DFT-r2SCAN run on amorphous InGaZnO4 of low density (5.53 g/cm³), Ga atom (bonded to 4 O; 3.05 Å from the defect) at an O vacancy holding one H (charge +1; as H on metal; the missing O was bonded to 1 Ga and 2 Zn; nearest metals Ga at 1.7 Å, Zn at 2.0 Å, Ga at 3.0 Å, Zn at 3.1 Å and Ga at 3.7 Å) (remark: not checked against measurements; a learned potential made the glass; without the cell's charged background, about 0.2 eV higher per unit of positive charge; with the core hole its sign may differ) finished: initial-state Ga 1s binding-energy shift (relative to its element's mean in the defect-free film) = -0.20 eV, initial-state Ga 1s binding-energy shift (relative to the same atom without the defect) = -0.07 eV